Calculated properties

Crystal  Functional  Closest Mo(ads)–Si(surf) contact [Å]  Shortest Mo-Mo bond length at the adsorbate/surface interface [Å]  Closest C(ads)–Mo(surf) contact [Å]  max. Mo-C bond length (adsorbate) [Å]  Longest C-C bond length in the adsorbate [Å]
Mo(cyclo[CCHCHCHCH]) adsorbed on Si-terminated Mo5Si3(110)  rev-vdW-DF2  2.42  2.59  2.24  2.37  1.47